Computed values

Cr2Pd2C (R-3m), (10-11) surface, 9.6 Å film by r2SCAN+rVV10 (remark: doubtful: the run may have ended in a false, metastable or unconverged electronic or spin state) -> work function Φ 4.59 eV
scheelite-type neodymium(III) arsenate (001), 8.6 Å thick layer by r2SCAN -> electron affinity 4.69 eV
ZnAg2Ca3 (Cmmm, No. 65) by PET-OMat-S (machine-learned potential) -> compression modulus 34 GPa
Ga2ZnMgSr (I-4m2, No. 119), Li_Ga, 1/10 substitution by r2SCAN+SOC -> electronic DOS in a window of about ±0.4 eV centered on the Fermi energy 0.431 states/eV per atom
Rb2LiRhH6 (P-3m1) by PBEsol (remark: without LO-TO splitting) -> highest-frequency Γ mode without LO–TO splitting 1849 cm^-1
Cu4Ni3Co (Cmm2, No. 35) by BEEF-vdW -> electronic DOS in a window of about ±0.4 eV centered on the Fermi energy 1.064 states/eV per atom, spin polarization near the Fermi level -52.79 %, largest atomic spin magnetic moment 1.603 μ_B
Al6Cu3Ni2Co (Cmmm, No. 65), Al_Cu⁰ (next to 8 Al, 3 Cu and 3 Ni), pure-element reservoirs, 24-atom supercell by PBEsol -> formation enthalpy 1.10 eV
HfPo (10-10) (P63/mmc, No. 194), 6.4 Å thick layer by r2SCAN+SOC -> E_vac − E_VBM 3.67 eV